Relaxed structures from a DFT study of F at the coincidence interface of Mo(110) with two sheets of graphene

They can include metastable forms and reference structures, such as a clean host or a free molecule. Learned potentials proposed many of the starting structures, and made any amorphous part.

A slab (C88FMo96), relaxed in r2SCAN+rVV10 with the first 60 atoms held:
185
Lattice="1.8149 10.2666 0 -9.9819 5.1333 0 0 0 30.06" pbc="T T F"
C -5.473 10.73 9.573
C -4.086 11.024 9.614
C -4.894 8.398 9.722
C -5.863 9.403 9.737
C -6.438 11.729 9.739
C -3.52 8.694 9.757
C -3.122 10.023 9.778
C -3.699 12.345 9.825
C -6.036 13.057 9.795
C -4.665 13.352 9.801
C -5.284 7.086 10
C -2.564 7.698 10.038
C -6.088 4.4 10.061
C -4.325 6.07 10.112
C -2.96 6.374 10.145
C -7.204 9.109 10.107
C -1.772 10.313 10.148
C -7.791 11.437 10.077
C -6.99 14.052 10.092
C -4.173 2.376 10.19
C -4.732 4.732 10.185
C -8.411 5.111 10.191
C -7.046 5.419 10.156
C -6.639 6.76 10.165
C 1.209 7.289 10.248
C -1.184 7.99 10.241
C -8.188 10.099 10.226
C -3.769 3.719 10.337
C -2.386 4.034 10.342
C 0.403 4.657 10.347
C -1.989 5.363 10.343
C -0.193 6.996 10.321
C -8.987 7.451 10.337
C -7.604 7.77 10.289
C -0.783 9.33 10.274
C -1.373 11.651 10.318
C -8.371 13.76 10.276
C -1.795 1.696 10.385
C 0.005 3.324 10.447
C -0.593 5.658 10.414
C -9.383 6.122 10.379
C 0.618 9.624 10.358
C -0.797 0.695 10.466
C -1.396 3.029 10.454
Mo -7.962 4.524 12.526
Mo -5.227 4.489 12.514
Mo -3.43 7.044 12.519
Mo -6.158 7.075 12.505
Mo -7.042 9.609 12.515
Mo -7.939 12.18 12.54
Mo -2.529 12.222 12.537
Mo -1.604 1.899 12.626
Mo -2.489 4.467 12.597
Mo 0.206 4.518 12.61
Mo -8.897 7.095 12.6
Mo -0.707 7.073 12.592
Mo -4.327 9.641 12.594
Mo -1.64 9.649 12.56
Mo 1.114 9.608 12.603
Mo -5.235 12.199 12.588
F -4.849 8.261 4.662
C -4.798 8.407 6.172
C -4.382 9.774 6.418
C -6.746 10.466 6.539
C -5.361 10.769 6.48
C -3.8 7.42 6.596
C -2.441 7.734 6.649
C -6.177 8.127 6.602
C -2.031 9.068 6.604
C -3.021 10.072 6.55
C -7.716 11.468 6.64
C -4.963 12.1 6.604
C -7.141 9.132 6.659
C -0.67 9.373 6.746
C -2.616 11.399 6.717
C -3.592 12.407 6.716
C -7.317 12.803 6.684
C -5.942 13.107 6.691
C -7.358 4.165 6.824
C -5.582 5.802 6.832
C 0.892 6.032 6.773
C -4.206 6.117 6.808
C -1.461 6.734 6.809
C -6.56 6.818 6.809
C -0.086 7.039 6.775
C 0.314 8.369 6.76
C -8.293 13.806 6.791
C -5.007 3.466 6.863
C -5.982 4.479 6.855
C 0.494 4.707 6.905
C -8.333 5.171 6.926
C -1.86 5.41 6.949
C -8.506 8.835 6.883
C -0.266 10.7 6.891
C -1.249 11.703 6.899
C -7.892 15.132 6.918
C -0.708 0.736 6.995
C -2.662 2.765 7.027
C -3.64 3.775 6.985
C -0.879 4.403 7.019
C -3.235 5.108 6.96
C -7.929 6.504 6.952
C -8.908 7.508 7
C -0.304 2.066 7.067
C -1.285 3.072 7.08
Mo -6.163 3.215 14.708
Mo -3.447 3.211 14.74
Mo -7.05 5.778 14.701
Mo -4.333 5.789 14.698
Mo -2.513 8.337 14.733
Mo 0.204 8.344 14.741
Mo -7.935 8.355 14.733
Mo -5.224 8.352 14.702
Mo -8.848 10.924 14.735
Mo -6.142 10.928 14.715
Mo -3.435 10.903 14.725
Mo -0.723 10.903 14.747
Mo -7.059 13.487 14.735
Mo -0.7 3.216 14.781
Mo -9.772 5.779 14.768
Mo -1.61 5.783 14.761
Mo -1.616 1.932 16.973
Mo -7.955 4.495 16.957
Mo -5.245 4.502 16.956
Mo -2.526 4.503 16.963
Mo 0.214 4.498 16.97
Mo -8.859 7.061 16.963
Mo -6.141 7.063 16.954
Mo -3.431 7.069 16.956
Mo -0.698 7.061 16.969
Mo -7.048 9.631 16.96
Mo -4.335 9.632 16.953
Mo -1.614 9.629 16.967
Mo 1.109 9.633 16.971
Mo -7.957 12.2 16.964
Mo -5.238 12.198 16.955
Mo -2.524 12.2 16.964
Mo -6.149 3.218 19.192
Mo -3.429 3.216 19.194
Mo -0.702 3.215 19.19
Mo -9.775 5.782 19.191
Mo -7.053 5.782 19.192
Mo -4.333 5.782 19.192
Mo -1.611 5.781 19.19
Mo -7.957 8.348 19.193
Mo -5.238 8.347 19.191
Mo -2.519 8.349 19.19
Mo 0.205 8.348 19.197
Mo -8.866 10.914 19.197
Mo -6.144 10.914 19.191
Mo -3.428 10.916 19.191
Mo -0.706 10.916 19.198
Mo -7.052 13.481 19.19
Mo -1.609 1.931 21.426
Mo -7.961 4.5 21.427
Mo -5.24 4.498 21.426
Mo -2.517 4.497 21.427
Mo 0.205 4.499 21.426
Mo -8.869 7.066 21.427
Mo -6.145 7.065 21.426
Mo -3.425 7.063 21.426
Mo -0.703 7.066 21.428
Mo -7.053 9.63 21.426
Mo -4.331 9.631 21.425
Mo -1.61 9.633 21.428
Mo 1.114 9.631 21.428
Mo -7.961 12.197 21.428
Mo -5.24 12.199 21.425
Mo -2.518 12.2 21.427
Mo -6.148 3.216 23.557
Mo -3.425 3.216 23.555
Mo -0.702 3.215 23.556
Mo -9.777 5.782 23.555
Mo -7.055 5.78 23.556
Mo -4.331 5.783 23.556
Mo -1.609 5.782 23.555
Mo -7.961 8.347 23.554
Mo -5.238 8.348 23.556
Mo -2.519 8.35 23.556
Mo 0.206 8.348 23.555
Mo -8.868 10.914 23.554
Mo -6.145 10.915 23.555
Mo -3.426 10.916 23.555
Mo -0.703 10.916 23.554
Mo -7.053 13.481 23.556

A slab (C88FMo96), relaxed in r2SCAN+rVV10 with the first 60 atoms held:
185
Lattice="1.8149 10.2666 0 -9.9819 5.1333 0 0 0 30.06" pbc="T T F"
C -5.473 10.73 9.573
C -4.086 11.024 9.614
C -4.894 8.398 9.722
C -5.863 9.403 9.737
C -6.438 11.729 9.739
C -3.52 8.694 9.757
C -3.122 10.023 9.778
C -3.699 12.345 9.825
C -6.036 13.057 9.795
C -4.665 13.352 9.801
C -5.284 7.086 10
C -2.564 7.698 10.038
C -6.088 4.4 10.061
C -4.325 6.07 10.112
C -2.96 6.374 10.145
C -7.204 9.109 10.107
C -1.772 10.313 10.148
C -7.791 11.437 10.077
C -6.99 14.052 10.092
C -4.173 2.376 10.19
C -4.732 4.732 10.185
C -8.411 5.111 10.191
C -7.046 5.419 10.156
C -6.639 6.76 10.165
C 1.209 7.289 10.248
C -1.184 7.99 10.241
C -8.188 10.099 10.226
C -3.769 3.719 10.337
C -2.386 4.034 10.342
C 0.403 4.657 10.347
C -1.989 5.363 10.343
C -0.193 6.996 10.321
C -8.987 7.451 10.337
C -7.604 7.77 10.289
C -0.783 9.33 10.274
C -1.373 11.651 10.318
C -8.371 13.76 10.276
C -1.795 1.696 10.385
C 0.005 3.324 10.447
C -0.593 5.658 10.414
C -9.383 6.122 10.379
C 0.618 9.624 10.358
C -0.797 0.695 10.466
C -1.396 3.029 10.454
Mo -7.962 4.524 12.526
Mo -5.227 4.489 12.514
Mo -3.43 7.044 12.519
Mo -6.158 7.075 12.505
Mo -7.042 9.609 12.515
Mo -7.939 12.18 12.54
Mo -2.529 12.222 12.537
Mo -1.604 1.899 12.626
Mo -2.489 4.467 12.597
Mo 0.206 4.518 12.61
Mo -8.897 7.095 12.6
Mo -0.707 7.073 12.592
Mo -4.327 9.641 12.594
Mo -1.64 9.649 12.56
Mo 1.114 9.608 12.603
Mo -5.235 12.199 12.588
F -6.729 10.581 4.601
C -6.646 10.621 6.112
C -5.235 10.941 6.388
C -4.671 8.598 6.533
C -4.269 9.936 6.463
C -7.618 11.646 6.505
C -6.053 8.302 6.637
C -7.033 9.293 6.556
C -2.896 10.24 6.609
C -4.849 12.258 6.561
C -7.206 12.957 6.647
C 1.01 6.198 6.659
C 0.03 7.203 6.745
C -3.699 7.601 6.671
C -2.321 7.904 6.692
C -1.918 9.234 6.689
C -2.496 11.565 6.74
C -3.479 12.567 6.727
C -5.828 13.272 6.655
C -7.246 4.32 6.837
C 0.603 4.868 6.769
C -4.096 6.273 6.83
C -1.345 6.898 6.778
C -6.445 6.98 6.846
C 0.431 8.531 6.796
C -8.384 9.001 6.781
C -0.549 9.539 6.819
C -8.177 13.965 6.827
C -2.943 1.603 6.927
C -4.894 3.627 6.875
C -5.87 4.636 6.883
C -0.758 4.568 6.925
C -3.119 5.268 6.922
C -1.744 5.571 6.883
C -5.469 5.967 6.877
C -0.147 10.864 6.948
C -0.587 0.9 7.039
C -2.54 2.931 7.016
C -1.165 3.238 7.042
C -3.524 3.937 6.968
C -9.59 5.024 6.966
C -8.218 5.332 6.954
C -7.813 6.666 6.96
C -8.787 7.678 6.978
C -0.182 2.234 7.063
Mo -6.164 3.215 14.708
Mo -3.447 3.211 14.74
Mo -7.05 5.778 14.701
Mo -4.333 5.789 14.698
Mo -2.514 8.337 14.734
Mo 0.204 8.344 14.741
Mo -7.935 8.355 14.733
Mo -5.224 8.352 14.702
Mo -8.848 10.924 14.735
Mo -6.142 10.928 14.715
Mo -3.435 10.903 14.725
Mo -0.723 10.903 14.748
Mo -7.059 13.487 14.735
Mo -0.7 3.216 14.781
Mo -9.772 5.779 14.768
Mo -1.611 5.783 14.761
Mo -1.616 1.932 16.973
Mo -7.955 4.494 16.957
Mo -5.245 4.502 16.956
Mo -2.526 4.503 16.963
Mo 0.214 4.498 16.97
Mo -8.859 7.061 16.963
Mo -6.141 7.062 16.954
Mo -3.431 7.068 16.956
Mo -0.698 7.061 16.969
Mo -7.048 9.631 16.961
Mo -4.335 9.632 16.953
Mo -1.614 9.628 16.967
Mo 1.109 9.633 16.971
Mo -7.958 12.2 16.965
Mo -5.238 12.197 16.955
Mo -2.525 12.2 16.964
Mo -6.149 3.217 19.193
Mo -3.429 3.216 19.194
Mo -0.702 3.215 19.19
Mo -9.775 5.781 19.192
Mo -7.053 5.782 19.192
Mo -4.333 5.782 19.192
Mo -1.611 5.781 19.191
Mo -7.957 8.348 19.193
Mo -5.238 8.346 19.191
Mo -2.519 8.349 19.19
Mo 0.205 8.348 19.197
Mo -8.866 10.914 19.197
Mo -6.144 10.914 19.191
Mo -3.428 10.916 19.192
Mo -0.706 10.915 19.198
Mo -7.052 13.481 19.19
Mo -1.61 1.931 21.426
Mo -7.961 4.5 21.427
Mo -5.241 4.498 21.426
Mo -2.517 4.497 21.427
Mo 0.205 4.499 21.426
Mo -8.869 7.066 21.427
Mo -6.146 7.065 21.426
Mo -3.425 7.063 21.426
Mo -0.703 7.066 21.428
Mo -7.053 9.629 21.426
Mo -4.331 9.631 21.425
Mo -1.61 9.632 21.428
Mo 1.114 9.63 21.428
Mo -7.961 12.197 21.428
Mo -5.24 12.199 21.425
Mo -2.519 12.2 21.427
Mo -6.148 3.216 23.557
Mo -3.425 3.216 23.555
Mo -0.702 3.215 23.556
Mo -9.777 5.782 23.555
Mo -7.055 5.78 23.556
Mo -4.331 5.783 23.556
Mo -1.61 5.781 23.555
Mo -7.961 8.347 23.554
Mo -5.239 8.348 23.556
Mo -2.519 8.349 23.556
Mo 0.205 8.348 23.555
Mo -8.869 10.914 23.554
Mo -6.145 10.914 23.555
Mo -3.426 10.915 23.556
Mo -0.703 10.916 23.555
Mo -7.053 13.48 23.556

A slab (C88FMo96), relaxed in r2SCAN+rVV10 with the first 60 atoms held:
185
Lattice="1.8149 10.2666 0 -9.9819 5.1333 0 0 0 30.06" pbc="T T F"
C -5.473 10.73 9.573
C -4.086 11.024 9.614
C -4.894 8.398 9.722
C -5.863 9.403 9.737
C -6.438 11.729 9.739
C -3.52 8.694 9.757
C -3.122 10.023 9.778
C -3.699 12.345 9.825
C -6.036 13.057 9.795
C -4.665 13.352 9.801
C -5.284 7.086 10
C -2.564 7.698 10.038
C -6.088 4.4 10.061
C -4.325 6.07 10.112
C -2.96 6.374 10.145
C -7.204 9.109 10.107
C -1.772 10.313 10.148
C -7.791 11.437 10.077
C -6.99 14.052 10.092
C -4.173 2.376 10.19
C -4.732 4.732 10.185
C -8.411 5.111 10.191
C -7.046 5.419 10.156
C -6.639 6.76 10.165
C 1.209 7.289 10.248
C -1.184 7.99 10.241
C -8.188 10.099 10.226
C -3.769 3.719 10.337
C -2.386 4.034 10.342
C 0.403 4.657 10.347
C -1.989 5.363 10.343
C -0.193 6.996 10.321
C -8.987 7.451 10.337
C -7.604 7.77 10.289
C -0.783 9.33 10.274
C -1.373 11.651 10.318
C -8.371 13.76 10.276
C -1.795 1.696 10.385
C 0.005 3.324 10.447
C -0.593 5.658 10.414
C -9.383 6.122 10.379
C 0.618 9.624 10.358
C -0.797 0.695 10.466
C -1.396 3.029 10.454
Mo -7.962 4.524 12.526
Mo -5.227 4.489 12.514
Mo -3.43 7.044 12.519
Mo -6.158 7.075 12.505
Mo -7.042 9.609 12.515
Mo -7.939 12.18 12.54
Mo -2.529 12.222 12.537
Mo -1.604 1.899 12.626
Mo -2.489 4.467 12.597
Mo 0.206 4.518 12.61
Mo -8.897 7.095 12.6
Mo -0.707 7.073 12.592
Mo -4.327 9.641 12.594
Mo -1.64 9.649 12.56
Mo 1.114 9.608 12.603
Mo -5.235 12.199 12.588
F -4.819 12.914 4.635
C -4.88 12.763 6.143
C -5.298 11.394 6.382
C -4.32 10.399 6.455
C -2.935 10.701 6.516
C -6.661 11.095 6.511
C -5.318 2.775 6.585
C -4.717 9.069 6.588
C -1.965 9.7 6.617
C -2.54 12.036 6.644
C -7.651 12.1 6.56
C -7.241 13.434 6.612
C -5.881 13.749 6.567
C 0.97 6.66 6.705
C -0.014 7.665 6.723
C -3.739 8.061 6.684
C -2.364 8.364 6.665
C -6.089 8.762 6.704
C 0.387 8.995 6.745
C -7.065 9.77 6.69
C -4.937 4.083 6.807
C -7.29 4.784 6.794
C -5.914 5.099 6.83
C -4.138 6.737 6.831
C -1.388 7.361 6.767
C -0.591 10.003 6.751
C -8.22 14.433 6.781
C -2.008 1.06 6.898
C -2.991 2.066 6.88
C 0.566 5.334 6.861
C -9.636 5.49 6.937
C -3.163 5.73 6.932
C -1.789 6.035 6.908
C -5.514 6.423 6.862
C -6.489 7.437 6.862
C -8.433 9.464 6.875
C -0.635 1.363 7.016
C -2.589 3.392 7.006
C -3.568 4.396 6.96
C -0.805 5.031 6.982
C -8.261 5.793 6.951
C -7.856 7.126 6.98
C -8.834 8.137 7.017
C -0.229 2.695 7.078
C -1.21 3.702 7.067
Mo -6.164 3.215 14.708
Mo -3.447 3.212 14.741
Mo -7.05 5.779 14.701
Mo -4.333 5.789 14.698
Mo -2.513 8.337 14.734
Mo 0.204 8.344 14.742
Mo -7.935 8.356 14.733
Mo -5.224 8.353 14.702
Mo -8.848 10.924 14.735
Mo -6.142 10.928 14.715
Mo -3.435 10.903 14.725
Mo -0.723 10.903 14.748
Mo -7.059 13.487 14.735
Mo -0.7 3.216 14.781
Mo -9.772 5.779 14.769
Mo -1.61 5.783 14.761
Mo -1.616 1.932 16.973
Mo -7.956 4.495 16.957
Mo -5.245 4.502 16.956
Mo -2.526 4.503 16.963
Mo 0.214 4.498 16.97
Mo -8.859 7.061 16.963
Mo -6.141 7.063 16.955
Mo -3.431 7.069 16.956
Mo -0.698 7.061 16.97
Mo -7.048 9.631 16.961
Mo -4.335 9.632 16.954
Mo -1.614 9.628 16.967
Mo 1.109 9.633 16.971
Mo -7.958 12.2 16.965
Mo -5.238 12.198 16.955
Mo -2.525 12.2 16.965
Mo -6.149 3.218 19.193
Mo -3.429 3.216 19.194
Mo -0.702 3.215 19.191
Mo -9.775 5.782 19.192
Mo -7.053 5.782 19.193
Mo -4.333 5.782 19.192
Mo -1.611 5.781 19.191
Mo -7.957 8.348 19.193
Mo -5.238 8.346 19.192
Mo -2.519 8.349 19.19
Mo 0.205 8.348 19.197
Mo -8.866 10.914 19.197
Mo -6.144 10.914 19.191
Mo -3.428 10.916 19.192
Mo -0.706 10.916 19.198
Mo -7.052 13.481 19.191
Mo -1.61 1.931 21.427
Mo -7.961 4.5 21.427
Mo -5.24 4.498 21.426
Mo -2.518 4.497 21.427
Mo 0.205 4.499 21.426
Mo -8.869 7.066 21.427
Mo -6.146 7.065 21.426
Mo -3.425 7.063 21.426
Mo -0.703 7.066 21.428
Mo -7.053 9.63 21.426
Mo -4.331 9.631 21.425
Mo -1.61 9.633 21.428
Mo 1.113 9.631 21.428
Mo -7.961 12.197 21.428
Mo -5.24 12.199 21.426
Mo -2.519 12.2 21.427
Mo -6.148 3.216 23.557
Mo -3.425 3.216 23.555
Mo -0.702 3.215 23.556
Mo -9.777 5.782 23.556
Mo -7.055 5.78 23.556
Mo -4.331 5.783 23.556
Mo -1.61 5.782 23.555
Mo -7.961 8.347 23.555
Mo -5.238 8.348 23.557
Mo -2.519 8.35 23.556
Mo 0.205 8.348 23.555
Mo -8.869 10.914 23.555
Mo -6.145 10.915 23.556
Mo -3.426 10.916 23.556
Mo -0.703 10.916 23.555
Mo -7.053 13.481 23.557

A slab (C88Mo96), relaxed in r2SCAN+rVV10 with the first 60 atoms held:
184
Lattice="1.8149 10.2666 0 -9.9819 5.1333 0 0 0 30.06" pbc="T T F"
C -5.473 10.73 9.573
C -4.086 11.024 9.614
C -4.894 8.398 9.722
C -5.863 9.403 9.737
C -6.438 11.729 9.739
C -3.52 8.694 9.757
C -3.122 10.023 9.778
C -3.699 12.345 9.825
C -6.036 13.057 9.795
C -4.665 13.352 9.801
C -5.284 7.086 10
C -2.564 7.698 10.038
C -6.088 4.4 10.061
C -4.325 6.07 10.112
C -2.96 6.374 10.145
C -7.204 9.109 10.107
C -1.772 10.313 10.148
C -7.791 11.437 10.077
C -6.99 14.052 10.092
C -4.173 2.376 10.19
C -4.732 4.732 10.185
C -8.411 5.111 10.191
C -7.046 5.419 10.156
C -6.639 6.76 10.165
C 1.209 7.289 10.248
C -1.184 7.99 10.241
C -8.188 10.099 10.226
C -3.769 3.719 10.337
C -2.386 4.034 10.342
C 0.403 4.657 10.347
C -1.989 5.363 10.343
C -0.193 6.996 10.321
C -8.987 7.451 10.337
C -7.604 7.77 10.289
C -0.783 9.33 10.274
C -1.373 11.651 10.318
C -8.371 13.76 10.276
C -1.795 1.696 10.385
C 0.005 3.324 10.447
C -0.593 5.658 10.414
C -9.383 6.122 10.379
C 0.618 9.624 10.358
C -0.797 0.695 10.466
C -1.396 3.029 10.454
Mo -7.962 4.524 12.526
Mo -5.227 4.489 12.514
Mo -3.43 7.044 12.519
Mo -6.158 7.075 12.505
Mo -7.042 9.609 12.515
Mo -7.939 12.18 12.54
Mo -2.529 12.222 12.537
Mo -1.604 1.899 12.626
Mo -2.489 4.467 12.597
Mo 0.206 4.518 12.61
Mo -8.897 7.095 12.6
Mo -0.707 7.073 12.592
Mo -4.327 9.641 12.594
Mo -1.64 9.649 12.56
Mo 1.114 9.608 12.603
Mo -5.235 12.199 12.588
C -4.526 9.704 6.5
C -4.122 11.036 6.496
C -6.479 11.735 6.535
C -5.103 12.043 6.519
C -3.547 8.698 6.577
C -2.173 9.006 6.619
C -5.901 9.398 6.569
C -6.881 10.404 6.584
C -2.75 11.342 6.609
C -7.456 12.741 6.629
C -4.702 13.368 6.647
C -7.495 4.106 6.74
C 1.154 7.3 6.694
C -3.948 7.373 6.698
C -1.197 8 6.706
C -6.3 8.074 6.718
C 0.176 8.307 6.721
C -8.248 10.1 6.748
C -1.772 10.336 6.655
C -7.054 14.068 6.722
C -4.166 2.4 6.752
C -5.146 3.405 6.751
C -4.745 4.732 6.844
C -7.094 5.432 6.845
C -5.722 5.741 6.832
C 0.754 5.972 6.769
C -2.971 6.369 6.81
C -1.598 6.673 6.796
C -5.321 7.068 6.753
C 0.578 9.635 6.78
C -0.403 10.64 6.794
C -8.031 15.072 6.831
C -1.817 1.699 6.917
C -2.798 2.705 6.903
C -3.373 5.041 6.893
C -0.618 5.669 6.869
C -9.445 6.132 6.938
C -8.07 6.439 6.913
C -7.668 7.769 6.861
C -8.647 8.775 6.886
C -0.443 2.005 6.988
C -0.038 3.336 6.987
C -2.395 4.034 6.957
C -1.02 4.342 6.969
Mo -6.164 3.215 14.708
Mo -3.447 3.212 14.74
Mo -7.05 5.778 14.701
Mo -4.333 5.789 14.698
Mo -2.513 8.336 14.733
Mo 0.204 8.344 14.741
Mo -7.935 8.355 14.732
Mo -5.224 8.352 14.702
Mo -8.848 10.924 14.735
Mo -6.142 10.928 14.714
Mo -3.435 10.903 14.725
Mo -0.724 10.903 14.747
Mo -7.06 13.487 14.734
Mo -0.7 3.216 14.78
Mo -9.772 5.779 14.768
Mo -1.611 5.782 14.761
Mo -1.616 1.931 16.973
Mo -7.956 4.494 16.957
Mo -5.246 4.502 16.956
Mo -2.527 4.503 16.963
Mo 0.214 4.497 16.97
Mo -8.859 7.061 16.963
Mo -6.142 7.063 16.954
Mo -3.431 7.068 16.956
Mo -0.698 7.06 16.97
Mo -7.048 9.631 16.961
Mo -4.335 9.631 16.953
Mo -1.615 9.628 16.967
Mo 1.109 9.633 16.971
Mo -7.958 12.2 16.965
Mo -5.238 12.197 16.955
Mo -2.525 12.2 16.964
Mo -6.149 3.217 19.192
Mo -3.429 3.215 19.193
Mo -0.702 3.214 19.19
Mo -9.775 5.781 19.192
Mo -7.054 5.782 19.192
Mo -4.333 5.781 19.192
Mo -1.611 5.781 19.191
Mo -7.957 8.347 19.193
Mo -5.238 8.346 19.191
Mo -2.52 8.348 19.19
Mo 0.205 8.347 19.197
Mo -8.866 10.913 19.197
Mo -6.144 10.913 19.191
Mo -3.428 10.915 19.191
Mo -0.706 10.915 19.198
Mo -7.053 13.48 19.19
Mo -1.61 1.93 21.426
Mo -7.962 4.5 21.427
Mo -5.241 4.498 21.426
Mo -2.518 4.497 21.427
Mo 0.205 4.498 21.426
Mo -8.869 7.065 21.427
Mo -6.146 7.064 21.426
Mo -3.425 7.062 21.426
Mo -0.703 7.065 21.428
Mo -7.053 9.629 21.426
Mo -4.332 9.63 21.425
Mo -1.611 9.632 21.428
Mo 1.113 9.63 21.428
Mo -7.961 12.196 21.428
Mo -5.241 12.198 21.425
Mo -2.519 12.199 21.427
Mo -6.148 3.215 23.557
Mo -3.425 3.215 23.555
Mo -0.702 3.214 23.556
Mo -9.777 5.781 23.555
Mo -7.055 5.779 23.556
Mo -4.331 5.782 23.556
Mo -1.61 5.781 23.555
Mo -7.961 8.346 23.554
Mo -5.239 8.347 23.556
Mo -2.519 8.349 23.556
Mo 0.205 8.348 23.555
Mo -8.869 10.913 23.554
Mo -6.145 10.914 23.555
Mo -3.426 10.915 23.556
Mo -0.703 10.915 23.555
Mo -7.053 13.48 23.556

A slab (C88FMo96), relaxed in r2SCAN+rVV10 with the first 60 atoms held:
185
Lattice="1.8149 10.2666 0 -9.9819 5.1333 0 0 0 30.06" pbc="T T F"
C -5.473 10.73 9.573
C -4.086 11.024 9.614
C -4.894 8.398 9.722
C -5.863 9.403 9.737
C -6.438 11.729 9.739
C -3.52 8.694 9.757
C -3.122 10.023 9.778
C -3.699 12.345 9.825
C -6.036 13.057 9.795
C -4.665 13.352 9.801
C -5.284 7.086 10
C -2.564 7.698 10.038
C -6.088 4.4 10.061
C -4.325 6.07 10.112
C -2.96 6.374 10.145
C -7.204 9.109 10.107
C -1.772 10.313 10.148
C -7.791 11.437 10.077
C -6.99 14.052 10.092
C -4.173 2.376 10.19
C -4.732 4.732 10.185
C -8.411 5.111 10.191
C -7.046 5.419 10.156
C -6.639 6.76 10.165
C 1.209 7.289 10.248
C -1.184 7.99 10.241
C -8.188 10.099 10.226
C -3.769 3.719 10.337
C -2.386 4.034 10.342
C 0.403 4.657 10.347
C -1.989 5.363 10.343
C -0.193 6.996 10.321
C -8.987 7.451 10.337
C -7.604 7.77 10.289
C -0.783 9.33 10.274
C -1.373 11.651 10.318
C -8.371 13.76 10.276
C -1.795 1.696 10.385
C 0.005 3.324 10.447
C -0.593 5.658 10.414
C -9.383 6.122 10.379
C 0.618 9.624 10.358
C -0.797 0.695 10.466
C -1.396 3.029 10.454
Mo -7.962 4.524 12.526
Mo -5.227 4.489 12.514
Mo -3.43 7.044 12.519
Mo -6.158 7.075 12.505
Mo -7.042 9.609 12.515
Mo -7.939 12.18 12.54
Mo -2.529 12.222 12.537
Mo -1.604 1.899 12.626
Mo -2.489 4.467 12.597
Mo 0.206 4.518 12.61
Mo -8.897 7.095 12.6
Mo -0.707 7.073 12.592
Mo -4.327 9.641 12.594
Mo -1.64 9.649 12.56
Mo 1.114 9.608 12.603
Mo -5.235 12.199 12.588
F -6.794 10.446 4.609
C -6.705 10.495 6.122
C -5.292 10.817 6.389
C -4.729 8.474 6.547
C -4.327 9.811 6.467
C -7.676 11.521 6.511
C -4.906 12.134 6.55
C -7.09 9.169 6.573
C -2.954 10.116 6.605
C -7.264 12.832 6.644
C -5.886 13.148 6.644
C 0.953 6.074 6.671
C -3.757 7.478 6.684
C -2.378 7.78 6.702
C -6.111 8.179 6.653
C -1.976 9.11 6.689
C -2.553 11.442 6.726
C -3.535 12.444 6.711
C -7.303 4.197 6.825
C 0.546 4.744 6.783
C -4.154 6.149 6.839
C -1.402 6.774 6.789
C -0.028 7.079 6.754
C 0.373 8.407 6.796
C -8.442 8.877 6.795
C -0.606 9.415 6.815
C -8.234 13.841 6.822
C -4.951 3.504 6.862
C -0.815 4.444 6.934
C -5.928 4.512 6.874
C -3.177 5.144 6.928
C -8.275 5.208 6.948
C -1.802 5.447 6.894
C -5.526 5.843 6.881
C -6.502 6.856 6.856
C -0.205 10.74 6.938
C -1.186 11.746 6.915
C -0.644 0.776 7.032
C -2.598 2.807 7.008
C -1.223 3.113 7.042
C -3.581 3.812 6.962
C -7.871 6.542 6.963
C -8.845 7.553 6.985
C -7.832 15.167 6.958
C -0.24 2.109 7.062
Mo -6.164 3.215 14.708
Mo -3.447 3.211 14.74
Mo -7.05 5.778 14.701
Mo -4.333 5.789 14.698
Mo -2.513 8.337 14.734
Mo 0.204 8.344 14.741
Mo -7.935 8.355 14.733
Mo -5.224 8.352 14.702
Mo -8.848 10.924 14.735
Mo -6.142 10.928 14.715
Mo -3.435 10.903 14.725
Mo -0.723 10.903 14.748
Mo -7.059 13.487 14.735
Mo -0.7 3.216 14.781
Mo -9.772 5.779 14.768
Mo -1.61 5.783 14.761
Mo -1.616 1.932 16.973
Mo -7.955 4.494 16.957
Mo -5.245 4.502 16.956
Mo -2.526 4.503 16.963
Mo 0.214 4.498 16.97
Mo -8.859 7.061 16.963
Mo -6.141 7.063 16.954
Mo -3.431 7.068 16.956
Mo -0.698 7.061 16.969
Mo -7.048 9.631 16.96
Mo -4.335 9.632 16.953
Mo -1.614 9.628 16.967
Mo 1.109 9.633 16.971
Mo -7.957 12.2 16.965
Mo -5.238 12.197 16.955
Mo -2.525 12.2 16.964
Mo -6.149 3.218 19.192
Mo -3.429 3.216 19.194
Mo -0.702 3.215 19.19
Mo -9.775 5.781 19.191
Mo -7.053 5.782 19.192
Mo -4.333 5.782 19.192
Mo -1.611 5.781 19.19
Mo -7.957 8.348 19.193
Mo -5.238 8.346 19.191
Mo -2.519 8.349 19.19
Mo 0.205 8.348 19.197
Mo -8.866 10.914 19.197
Mo -6.144 10.914 19.191
Mo -3.428 10.916 19.191
Mo -0.706 10.915 19.198
Mo -7.052 13.481 19.19
Mo -1.61 1.931 21.426
Mo -7.961 4.5 21.427
Mo -5.24 4.498 21.426
Mo -2.517 4.497 21.427
Mo 0.205 4.499 21.426
Mo -8.869 7.066 21.427
Mo -6.146 7.065 21.426
Mo -3.425 7.063 21.426
Mo -0.703 7.066 21.428
Mo -7.053 9.629 21.426
Mo -4.331 9.631 21.425
Mo -1.61 9.633 21.428
Mo 1.113 9.631 21.428
Mo -7.961 12.197 21.428
Mo -5.24 12.199 21.425
Mo -2.519 12.2 21.427
Mo -6.148 3.216 23.557
Mo -3.425 3.216 23.555
Mo -0.702 3.215 23.556
Mo -9.777 5.782 23.555
Mo -7.055 5.78 23.556
Mo -4.331 5.783 23.556
Mo -1.61 5.781 23.555
Mo -7.961 8.347 23.554
Mo -5.239 8.348 23.556
Mo -2.519 8.349 23.556
Mo 0.205 8.348 23.555
Mo -8.869 10.914 23.554
Mo -6.145 10.914 23.555
Mo -3.426 10.915 23.555
Mo -0.703 10.916 23.555
Mo -7.053 13.48 23.556
